crystal	symmetry	theory	remark	maximum zone-center phonon frequency (no LO-TO splitting) [cm-1]
orthorhombic Ag<sub>2</sub>ZnSnS<sub>2</sub>Se<sub>2</sub>	Fmm2, orthorhombic	PBEsol	without LO-TO splitting	307
Pt2Pd2Cd	Immm	PBEsol	without LO-TO splitting	191